HSE06 hybrid DFT run on MgMo2O4 (Fd-3m, No. 227), under 3 GPa pressure finished: average volume per atom = 10.7 A^3/atom
r2SCAN meta-GGA run on In3Al2NAs4 (R3m) finished: ρ_calc = 5.043 g/cc, average nearest-neighbor distance = 2.410 Å, unit-cell parameter a = 4.038 Å, length of lattice vector c = 49.82 Å, mean distance d_avg of the 4 nearest atoms from the N site = 2.335 Å